Compound, System, Method, Remark, Result
amorphous In-Ga-Zn oxide (In:Ga:Zn = 1:1:2), "18 Ga atoms, defect-free, quenched sample 2", r2SCAN meta-GGA, not checked against measurements; a learned potential made the glass, "average initial-state Ga 1s binding energy shift of the 16 atoms coordinated by 4 O, relative to the average over all Ga atoms 0.04 eV"
amorphous In-Ga-Zn-O (In:Ga:Zn = 3:1:2), "12 Ga atoms, pristine, quenched model 7", r2SCAN meta-GGA, not checked against measurements; a learned potential made the glass, "average initial-state Ga 1s binding energy shift of the 9 atoms coordinated by 4 O, relative to the average over all Ga atoms 0.01 eV; average initial-state Ga 1s binding energy shift of the 3 atoms coordinated by 5 O, relative to the average over all Ga atoms -0.02 eV"
amorphous In-Ga-Zn-O (In:Ga:Zn = 2:1:3), "12 Ga atoms, pristine, quenched model 1", r2SCAN meta-GGA, not checked against measurements; a learned potential made the glass, "average initial-state Ga 1s binding energy shift of the 6 atoms coordinated by 4 O, relative to the average over all Ga atoms -0.03 eV; average initial-state Ga 1s binding energy shift of the 6 atoms coordinated by 5 O, relative to the average over all Ga atoms 0.03 eV"
low-density amorphous InGaZnO4 (5.24 g/cm³), "24 Ga atoms, pristine, quenched model 7", r2SCAN meta-GGA, not checked against measurements; a learned potential made the glass, "average initial-state Ga 1s binding energy shift of the 22 atoms coordinated by 4 O, relative to the average over all Ga atoms 0.02 eV"
amorphous In-Ga-Zn-O (In:Ga:Zn = 1:3:2), "36 Ga atoms, pristine, quenched model 1", r2SCAN meta-GGA, not checked against measurements; a learned potential made the glass, "average initial-state Ga 1s binding energy shift of the 28 atoms coordinated by 4 O, relative to the average over all Ga atoms -0.01 eV; average initial-state Ga 1s binding energy shift of the 7 atoms coordinated by 5 O, relative to the average over all Ga atoms 0.11 eV"
amorphous Ga2O3, "72 Ga atoms, defect-free, quenched sample 3", r2SCAN meta-GGA, not checked against measurements; a learned potential made the glass, "average initial-state Ga 1s binding energy shift of the 29 atoms coordinated by 4 O, relative to the average over all Ga atoms 0.05 eV; average initial-state Ga 1s binding energy shift of the 40 atoms coordinated by 5 O, relative to the average over all Ga atoms -0.03 eV; average initial-state Ga 1s binding energy shift of the 3 atoms coordinated by 6 O, relative to the average over all Ga atoms -0.15 eV"